Simulation summary

aluminum nitride AlN (P6_3mc), (10-10) cleavage through a layer of substitutional C on N sites, B4 structure, planar density of carbon atoms 1.62/nm², equivalent to 1 in 4 primitive cells of the plane, zero net cell charge, atomic layers 1.79 Å apart at the cleavage plane, each half ending in Al and N; PBEsol on rescaled r²SCAN geometries (remark: not checked against measurements; may depend on the slab's thickness); segregation energy per C atom from the bulk to the relaxed fracture surface (negative for an embrittler) -0.75 eV; relaxed (W_sep − W_sep,pure)/W_sep,pure -4.1 %; relaxed work of separation W_sep (both surfaces combined) 4.50 J m-2
cobalt silicide CoSi2 (Fm-3m), (111) cleavage through a layer of interstitial C, fluorite (C1) structure, 2.05 C atoms/nm², i.e. 1 per 4 primitive cells of the cleavage plane, no net charge in the cell, fracture between atomic planes separated by 1.53 Å, both surfaces terminated by Si; RPBE on rescaled r²SCAN geometries (remark: not checked against measurements); segregation energy per C atom from the bulk to the relaxed fracture surface (negative for an embrittler) -0.92 eV; relaxed (W_sep − W_sep,pure)/W_sep,pure -11.2 %; relaxed work of separation W_sep (both surfaces combined) 2.33 J m-2